{"compound": "the reaction Ir(Cp)* + H* → Ir* + CpH* on Ir(100)", "method": "r²SCAN+rVV10//rev-vdW-DF2", "remark": "the same calculation in rev-vdW-DF2 missed its lab check; only an estimate, as no saddle converged", "activation barrier with respect to the separately adsorbed reactants [eV]": 2.44}
{"compound": "reaction Ru(cymene)(chd)* + O* → Ru(cyclo[C(C(CH3)2)CHCHC(CH3)CHCH])(chd)* + OH* on Ru(0001) precovered with 7.5 O per nm²", "system": "1.59 nm² cell, chd: 1,3-cyclohexadiene, cymene: p-cymene", "method": "RPBE//rev-vdW-DF2", "remark": "includes a transfer of charge that depends on the cell, and is probably overstated", "activation barrier with respect to the separately adsorbed reactants [eV]": 1.06}
{"compound": "elementary step Rh(CH2CHCH2)(CO)2* + O* ⟶ Rh(CH2CHCH2)(CO)* + CO2* on O-precovered Rh(111) at 7.9 O per nm²", "system": "1.01 nm² cell", "method": "RPBE//rev-vdW-DF2", "remark": "the layer rearranges into a higher form than its reference, and a lower one may exist; the search may have missed a lower arrangement of the layer", "activation barrier with respect to the separately adsorbed reactants [eV]": 1.38}